Simulation summary

PBEsol predicts that Mn2NiMoO6 (space group R3) (external pressure of 2 GPa) (remark: doubtful) has a theoretical Eg of 0.00 eV.

PBEsol+DMFT gives Ti3IrCo2 (space group P-3m1) a max. long-lived d moment (PM state) of 0.784 Bohr magnetons, a max. instantaneous d moment of 1.619 Bohr magnetons and a QP mass enhancement of 1.861.

CHGNet 0.3.0 (machine-learned potential) gives LaScAl2O6 (space group P4/mmm) (external pressure of 6 GPa) a cell volume per atom of 10.1 A^3/atom.

EAM (force field) gives Ta6Pd7 (space group R-3m) a bulk modulus B0 of 202 GPa.

HSE06 gives InGaAl8As4P6 (space group Pm) (+1.5% equibiaxial strain in (001), other strain components zero) a theoretical Eg of 2.15 eV.

MACE-MPA-0 (machine-learned potential) gives Pt3AgSi6 (space group R-3m) a cell volume per atom of 16.8 A^3/atom.

PET-OMat-S (machine-learned potential) predicts that Sc3Ag2In (space group P4/mmm) has a lowest zone-centre optic mode frequency (negative when imaginary) of 72.77 cm-1.

rev-vdW-DF2 gives Ru4FeAl3 (space group P4/mmm) a theoretical Eg of 0.00 eV.

r²SCAN+rVV10 predicts that Pb4SnSTe4 (space group I4mm) (remark: doubtful: the gap is so narrow that the bands may be inverted) has a harmonic average of the effective mass of holes over crystal directions of 0.144 m_0.

PET-OMAD-S (machine-learned potential) predicts that AgNiIn2 (space group P3m1) has a cell volume per atom of 18.5 A^3/atom.

r²SCAN+rVV10 gives WMo2Te6 (space group C2/m) ((001) in-plane biaxial strain of +2.4%) a longest Mo bond length in the first coordination shell of 3.114 Å and a (001) out-of-plane strain of -1.217 %.

SevenNet-l3i5 (machine-learned potential) predicts that Nb4MoSi3 (space group I4/mcm) has a second-order elastic constant C44 of 59.55 GPa, a Poisson's ratio from the Hill-averaged bulk and shear moduli of 0.318, a polycrystalline longitudinal sound velocity of 6.377 km/s, a vt (polycrystal) of 3.294 km/s and a Debye temperature ΘD from the average sound velocity of 436.2 K.